Within r2SCAN+rVV10, BaGa2UCl8 (Pmmm, orthorhombic) is found to have a field gradient Vzz (Ba) of 4.55 ×10²¹ V/m², a field gradient's asymmetry (Ba) of 0.89, a quadrupole coupling size (Ba) of 25.9 MHz, a highest NQR line (Ba) of 14.6 MHz, a field gradient Vzz (Ga) of 1.75 ×10²¹ V/m² and a field gradient's asymmetry (Ga) of 0.68. Within r²SCAN, TiMn2GaC2 (P6_3/mmc, hexagonal) is found to have a net magnetic moment of 0.00 μB per atom. Within r2SCAN+rVV10 shifted to the HSE06 gap, C16H26Cl2CoN2O2 (P-1) is found to have an onset of direct absorption at 1 per μm of 6.09 eV, a calculated onset above band gap of 2.20 eV, an onset of direct absorption at 10 per μm of 6.40 eV, a direct absorption at 589 nm of 0.00 per μm and an efficiency of an ideal solar cell 0.5 μm thick by direct absorption of 0.0 %. Within r²SCAN, YZrZn3 (Cmcm, orthorhombic) is found to have a plasma frequency of 3.66 eV, a rms Fermi velocity of 3.68 ×10⁵ m/s, a resistivity times mean free path of 14.3 ×10⁻¹⁶ Ω m², a lowest plasma frequency of 2.14 eV, a highest plasma frequency of 4.86 eV and a resistivity times mean free path along best axis of 8.29 ×10⁻¹⁶ Ω m².